First-principles data

crystal	symmetry	system	method	remark	result
GeNbSe$_{6}$	No. 12	-	r2SCAN+rVV10	-	volume 23.2 Å³/atom
Mg-Mn-Ni compound Mg$_{3}$MnNi$_{8}$	No. 160	-	r2SCAN	the magnetic order is undecided	net magnetic moment 0.62 μB/atom
sodium zinc sulfide Na$_{2}$ZnS$_{2}$	No. 72	-	HSE06	-	theoretical band gap 3.66 eV
zirconium tin oxide ZrSnO$_{4}$	No. 65	-	DD-RSH-CAM with spin-orbit coupling	-	theoretical band gap 5.19 eV
K-Au-Cd compound KAu$_{2}$Cd$_{3}$	No. 191	neutral vacancy on the potassium sublattice, K-rich	r2SCAN	-	formation energy 1.62 eV
GeSiS4	I-4	-	r2SCAN+rVV10	-	net magnetic moment 0.00 μB/atom
Pd-Pb-Bi compound Pd$_{2}$PbBi	No. 8	-	r2SCAN	-	volume 21.2 Å³/atom
zirconium tantalum rhenium carbide Zr$_{7}$Ta$_{8}$ReC$_{16}$	No. 2	-	PBEsol	-	net magnetic moment 0.00 μB/atom
Th-Mg-Ga compound Th$_{2}$MgGa$_{2}$	No. 127	(100)-oriented surface	r2SCAN	-	surface energy 1.41 J/m2
ErCu2ScTe4	P2/m	-	r2SCAN+rVV10	4f moments left out	net magnetic moment 0.00 μB/atom
yttrium iron phosphide YFe$_{4}$P$_{2}$	No. 136	-	r2SCAN	-	largest atomic moment 2.70 μB; magnetisation 1.24 T; size of the spin polarisation at Fermi level 67 %; lead of parallel spins over the best other order 45 meV per magnetic atom
tantalum germanide TaGe	No. 198	-	r2SCAN	-	mean energy of a set of vacancies 2.71 eV
Ag$_{2}$HgSiTe$_{2}$S$_{2}$	No. 5	neutral vacancy on the tellurium sublattice, Te-rich	r2SCAN+rVV10	-	formation energy 1.48 eV
zirconium nitride Zr$_{5}$N$_{2}$	No. 15	(111)-oriented surface	r2SCAN+rVV10	-	work function 3.42 eV
sodium strontium gallium arsenide Na$_{3}$Sr$_{3}$GaAs$_{4}$	No. 186	-	DD-r2SCANH with spin-orbit coupling	-	theoretical band gap 1.32 eV
full-Heusler MgPd$_{2}$Sb	-	-	r2SCAN+rVV10	-	bulk modulus 124 GPa